Calculated properties

Ni6CoMn (space group Pmm2, orthorhombic), uniaxially strained by +4.5% along [001], zero transverse strain by PBE => mean density of states in a window of roughly ±0.2 eV centred on EF 1.177 states/eV per atom, DOS spin polarization near EF -65.78 %, maximum atom-resolved spin moment 3.346 Bohr magnetons, strain energy Es 18.92 meV/atom, axial stress under uniaxial loading (tensile positive) 11.39 GPa
SnGeSi (space group Imm2), -0.8% biaxial strain in the (100) plane by r2SCAN => mean density of states in a window of roughly ±0.2 eV centred on EF 0.037 states/eV per atom, strain energy Es 1.700 meV/atom, mean in-plane stress (negative in compression) -1.259 GPa
MoTiN2 (space group P-6m2, hexagonal), under uniaxial strain of +1% in the [0001] direction by PBE => mean density of states in a window of roughly ±0.2 eV centred on EF 0.459 states/eV per atom, strain energy Es 1.755 meV/atom, axial stress under uniaxial loading (tensile positive) 5.900 GPa
Mn2OSe (space group I-4m2, tetragonal) by LDA (remark: not the ground state) => mean density of states in a window of roughly ±0.2 eV centred on EF 0.777 states/eV per atom, Fermi-surface average of vF 1.529 10⁵ m/s, DOS spin polarization near EF 29.72 %, maximum atom-resolved spin moment 2.530 Bohr magnetons